DFT results

Q: What does rev-vdW-DF2 give for H2O_ads on tungsten (110)?
A: The shortest O–W bond length between adsorbate and surface is 2.29 Å and the O–H bond length in the adsorbate is 0.98 Å.